DFT results

hafnia [Pbcn], ε = +1.5% along [001], all other strain components zero by evGW@r2SCAN -> computed E_g 7.15 eV; vs measured: unstrained HfO2 (phase not stated): band gap = 5.6 eV